First-principles data

monoclinic Cs2BaCd2S4 [C2/m, #12]; SevenNet-0 (machine-learned potential); G_Hill 10.53 GPa; E_VRH 27.48 GPa; Poisson's ratio (Voigt–Reuss–Hill average) 0.304; longitudinal sound speed in the polycrystalline material 2.983 km s⁻¹; transverse elastic wave velocity in the polycrystal 1.581 km s⁻¹; Debye temperature from elastic wave velocities 163.8 K
tetragonal Y5CuIn4 [P4/mmm, #123]; PET-OMat-S (machine-learned potential); G_Hill 29.23 GPa; E_VRH 75.07 GPa; elastic stiffness coefficient c11 87.80 GPa; elastic stiffness coefficient c12 36.58 GPa; elastic stiffness coefficient c13 49.30 GPa; elastic stiffness coefficient c33 75.97 GPa